Computed values

one Re atom on free-standing monolayer 1H-MoSe2 with two neighbouring empty Se columns, at the transition state for passing through by r2SCAN+rVV10 (remark: the saddle is unconfirmed) => energy penalty for distorting the sheet 2.22 eV
single zirconium adatom on suspended monolayer PtS₂ (1T polytype) without defects, at the transition state for passing through by r2SCAN+rVV10 => energy penalty for distorting the sheet 5.68 eV